the product complex of the gas-phase ligand exchange Ni(tmeda)Cl2 + Al(CH3)3 → Ni(tmeda)(CH3)Cl + Al(CH3)2Cl, triplet; tmeda: tetramethylethylenediamine / ωB97X-V / r_Al–Cl (bond formed during the reaction) 2.27 Å / Al-Cl Mayer bond order (bond formed by the reaction) 0.69
Sn(CH3)Cl3 + Al(CH3)3 → Sn(CH3)2Cl2 + Al(CH3)2Cl TS (ligand exchange, gas phase), singlet reaction channel / ωB97X-D3(BJ) / Al-Cl distance (forming bond) 2.25 Å / MBO(Al···Cl) for the bond being formed 0.68
product complex for the gas-phase ligand-exchange reaction NiHCl + AlH3 → NiH2 + AlH2Cl, multiplicity = 3 / ωB97X-D3(BJ) / r_Al–Cl (bond formed during the reaction) 2.11 Å / Al-Cl Mayer bond order (bond formed by the reaction) 1.13
gas-phase ZrHCl3···AlH3 adduct formed prior to ligand exchange to ZrH2Cl2 and AlH2Cl, S = 0 / ωB97X-D3(BJ) / r_Al–Cl (bond formed during the reaction) 4.08 Å / Al-Cl Mayer bond order (bond formed by the reaction) 0.00
the transition state of the gas-phase ligand exchange GeCl3CH3 + Al(CH3)3 → GeCl2(CH3)2 + Al(CH3)2Cl, singlet path / ωB97X-D3(BJ) / Al-Cl distance (forming bond) 2.29 Å / MBO(Al···Cl) for the bond being formed 0.61
gas-phase Al(C2H5)2Cl···Zn(C2H5)2 adduct formed prior to ligand exchange to Al(C2H5)3 and Zn(C2H5)Cl, S = 0 / ωB97X-D3(BJ) / length of the Al–Cl bond that is cleaved in the reaction 2.13 Å / MBO of the Al–Cl bond that breaks in the reaction 1.11 / length of the Zn–C bond that is cleaved in the reaction 2.13 Å / MBO of the Zn–C bond that breaks in the reaction 0.55 / r_Al–C (bond formed during the reaction) 2.15 Å / Al-C Mayer bond order (bond formed by the reaction) 0.53
product complex for the gas-phase ligand-exchange reaction TiHCl3 + AlH3 → TiH2Cl2 + AlH2Cl, S = 0 / ωB97X-D3(BJ) / r_Al–Cl (bond formed during the reaction) 2.09 Å / Al-Cl Mayer bond order (bond formed by the reaction) 1.18
gas-phase ZrH2Cl2···AlH3 adduct formed prior to ligand exchange to ZrH3Cl and AlH2Cl, S = 0 / ωB97X-D3(BJ) / r_Al–Cl (bond formed during the reaction) 4.25 Å / Al-Cl Mayer bond order (bond formed by the reaction) 0.00